Simulation summary

Formula	Symmetry	Case	Method	Remark	Result
c-Si	-	lithium at an interstitial site adjacent to the vacancy, net spin moment: 2 μB for charge +1, 3 μB for charge 0	DD-r2SCAN	the spin is unsure	generalised configuration coordinate offset ΔQ between the +1 and 0 charge states 1.61 amu^½ Å; maximum ionic displacement between the +1 and 0 charge states 0.39 Å
substitutional N at the O site in amorphous Ga$_{2}$O$_{3}$	-	averaged over sites, E$_{F}$ = CBM, ½N$_{2}$ and ½O$_{2}$ references	DD-PBE0	a learned potential made the glass; not checked against measurements, and a related check on crystals missed	formation energy of the defect in the +1 charge state 6.92 eV; formation energy of the defect in the -1 charge state 2.67 eV
reaction Cu(hfac)(vtms)* → Cu(hfac)* + vtms* on Al-terminated θ-CuAl2(001) precovered with 15.9 Al per nm²	-	1.83 nm² cell, hfac: hexafluoroacetylacetonate, vtms: vinyltrimethylsilane, SiC5H12	rev-vdW-DF2	this method missed its lab check on clean surfaces' barriers; the surface itself rearranges; a bond is so stretched that an adsorbate may be little more than its pieces; an adsorbed state may be short-lived; it may split as it lands; only an estimate, as no saddle converged; further bonds break past the saddle	activation energy from the adsorbed reactant 0.32 eV
cubic La$_{3}$TlC	Pm$\bar{3}$m, #221	r2SCAN-optimized geometry	LAK	-	ρ₀ × λ, isotropic constant electron mean free path 41.8 ×10⁻¹⁶ Ω m²
corundum (Al$_{2}$O$_{3}$)	-	substitutional gallium on the aluminum site adjacent to substitutional carbon on the oxygen site, charge -2, atom: Ga with 1 C at 1.86 Å and 5 O at 1.90 to 2.26 Å, part of the defect	r2SCAN ΔSCF	such values missed their lab check, which had only other elements	Ga 2p core-level shift with respect to Ga_Al in the 0 charge state -1.68 eV; initial-state Ga 2p binding-energy shift with respect to the Ga_Al defect with charge 0 -1.34 eV; core-hole screening contribution to the Ga 2p binding-energy shift with respect to substitutional Ga_Al with charge 0 -0.34 eV
a-Ga-Zn-O (cation ratio Ga:Zn = 5:1)	-	Ga atom (bonded to 4 O; 3.26 Å from the defect) at interstitial H (charge -1; as a hydroxyl; nearest metals Ga at 2.6 Å, Zn at 2.7 Å, Ga at 3.1 Å, Ga at 3.2 Å and Ga at 3.3 Å)	HSE06 on r2SCAN geometries	such values missed their lab check; a learned potential made the glass; metals trap two of the electrons, and in HSE06 such forms are almost never as stable as charge +1; includes a lasting rearrangement of the glass	⁷¹Ga quadrupolar coupling constant C_Q 15.0 MHz
a-In-Zn-O (cation ratio In:Zn = 1:2)	-	In atom (neighbours O at 2.08, 2.10, 2.11 and 2.17 Å; H at 1.95 Å; nearest metal Zn at 2.98 Å; 1.95 Å from the defect) at an O vacancy holding two H (charge +1; as two H on metals; the missing O was bonded to 2 In and 2 Zn; nearest metals Zn at 1.9 Å, In at 2.1 Å, In at 2.3 Å, Zn at 3.0 Å and Zn at 3.4 Å)	HSE06 on r2SCAN geometries	a learned potential made the glass; this method's Ga and In couplings were 30 to 70% too small in two measured radicals; the isotropic part lacks core polarization; this form is never the stable one in HSE06	isotropic hyperfine parameter a for In-115 -36.8 MHz; smallest-magnitude eigenvalue of the In-115 hyperfine matrix -32.2 MHz; ¹¹⁵In hyperfine coupling tensor principal component (intermediate in magnitude) -39.0 MHz; ¹¹⁵In HFCC (largest-magnitude principal component) -39.1 MHz
rhombohedral ZrTi$_{2}$Ni$_{9}$	R$\bar{3}$m, #166	r2SCAN-optimized geometry	r2SCAN + Boltzmann transport with a constant relaxation time	this method missed its lab check on Hall coefficients for a constant mean free path; the mean Hall coefficient's sign depends on the scattering that is assumed; so anisotropic that a polycrystal's value can lie far from the mean	ordinary R$_{H}$ at 295 K (H ∥ a, low-field limit, negative if electron-like) 0.066 ×10⁻¹⁰ m³/C; ordinary part of the weak-field Hall coefficient at 295 K for H//c (R$_{H}$ < 0 if electron-like) 49.8 ×10⁻¹⁰ m³/C; ordinary R$_{H}$ at 295 K (low-field limit, directional average, negative if electron-like) 16.6 ×10⁻¹⁰ m³/C
one Ga atom on free-standing monolayer 1H-MoS2 with two neighbouring S vacancies in the upper face	-	-	RPBE on r2SCAN+rVV10 geometries	the same calculation in r2SCAN+rVV10 missed its lab check	binding strength at the deepest site, measured from the isolated atom (positive if bound) 1.89 eV; transition-state energy for penetration relative to the free atom 1.99 eV; energy of the lowest-energy site referenced to the adatom on the pristine sheet -1.13 eV; transition-state energy of through-layer migration, adatom on the pristine layer as reference 2.75 eV
amorphous InGaZnO_x (In/Ga/Zn molar ratio 1/1/2)	-	O atom (bonded to 2 In and 2 Zn; 3.49 Å from the defect) at interstitial H (charge -1; as H on metal; nearest metals Zn at 1.7 Å, Zn at 1.8 Å, Ga at 2.2 Å, Zn at 2.9 Å and Zn at 3.1 Å)	HSE06 on r2SCAN geometries	such values missed their lab check; a learned potential made the glass; usually not the lowest form at this charge; includes a lasting rearrangement of the glass; the sign means little, as η is near 1	¹⁷O quadrupolar coupling constant C_Q 3.06 MHz
reaction VO$_{2}$F(g) + e⁻ → VO$_{2}$⁺(g) + F(g) + 2e⁻	-	-	PBE0-D3(BJ)//ωB97X-D3(BJ)	not checked against measurements	0 K thermochemical threshold energy 14.26 eV
an adlayer of atomic C on Si-terminated tetragonal WSi2(112)	-	1.24 nm² cell	rev-vdW-DF2	the surface itself rearranges	eΦ at an adsorbate coverage of 2.4 per nm² 4.67 eV; layer-averaged Bader charge of the adsorbates at a surface density of 2.4 nm⁻² -2.10 e; eΦ at an adsorbate coverage of 8.0 per nm² 4.63 eV; layer-averaged Bader charge of the adsorbates at a surface density of 8.0 nm⁻² -2.20 e; eΦ at an adsorbate coverage of 8.8 per nm² 4.72 eV; layer-averaged Bader charge of the adsorbates at a surface density of 8.8 nm⁻² -2.20 e